{"compound": "CsRbK2Ca4Sb4", "space_group": "I4mm", "method": "SevenNet-l3i5 (machine-learned potential)", "volume [Å³/atom]": 41.2}
{"compound": "MoPt2", "space_group": "Immm", "system": "+1% biaxial strain in the (010) plane", "method": "optB88-vdW", "density of states within about 0.2 eV of the Fermi level [states/eV per atom]": 0.624, "mean Fermi velocity [10⁵ m/s]": 5.187}
{"compound": "Pd12InSn2", "space_group": "I4/m", "system": "on the lattice of Ag12InSn2", "method": "DFT-r2SCAN", "mean distance to the nearest neighbour [Å]": 2.939, "mean distance from the Pd site to its 12 nearest neighbours [Å]": 2.963}
{"compound": "C4H16Cl6N2Pt", "space_group": "Immm", "system": "-0.8% uniaxial strain along [100]", "method": "rVV10", "volume [Å³/atom]": 13.2}